DFT results

Within r2SCAN on r2SCAN+rVV10 geometries, a substrate-free ZrO₂ film 5 cation layers thick, cut parallel to the (-111) plane of the monoclinic P21/c crystal (biaxially strained by +3%, no adsorbates) (remark: not checked against measurements) is found to have an E_surf (mean of both faces, relative to the equally strained crystal) of 1.26 J m⁻², an E − E_bulk(monoclinic P21/c, unstrained) of 426.1 meV per cation, an excess energy of the equally strained parent bulk over the zero-strain bulk monoclinic polymorph (P21/c) of 56.9 meV per cation and a magnitude of the vacuum-level offset between the two faces of 0.00 eV. An O atom (bonded to C and Si, and to Al of the surface) of intact adsorbed SiMe3(OEt) on amorphous Al₂O₃ with a surface OH density of 7.2 nm⁻² (θ = 0.90 nm⁻²) was studied in r2SCAN ΔSCF on r2SCAN+rVV10 geometries (remark: its lab check passed, but had no case like this; one small patch, and a learned potential made the glass; the surface is metastable, as it has a lower form), where its O 1s XPS peak position on a binding-energy scale zeroed at the adsorbate-free surface's vacuum level and calibrated with one measured line equals 538.40 eV, its ΔBE(O 1s) vs. the substrate peak equals 2.37 eV, its O 1s initial-state shift vs. the substrate line equals 2.15 eV and its relaxation contribution to the O 1s chemical shift with respect to the substrate peak equals 0.22 eV. Off-center N_Si in Rh2 Si1 [Pnma, No. 62] was studied in PBEsol + defect scattering theory (remark: not checked against measurements), where its orientationally averaged specific residual resistivity (dilute limit) equals 50.9 μΩ cm per at.%. the ligand exchange [Mn(H₂O)₆]²⁺ + C₂H₆O₇P₂²⁻ ⇄ [Mn(C₂H₆O₇P₂)(H₂O)₄]⁰ + 2 H₂O in aqueous medium (ligand, in any protonation state: 1-hydroxyethane-1,1-diphosphonate) was studied in PBE0-D3(BJ)/SMD//B3LYP-D4 with 12 explicit outer waters (remark: the same calculation in ωB97M-V/SMD missed its lab check; the method's mean absolute error on like measurements is 2.2 log units), where its log stability constant (log₁₀ K) at 25 °C equals 7.3.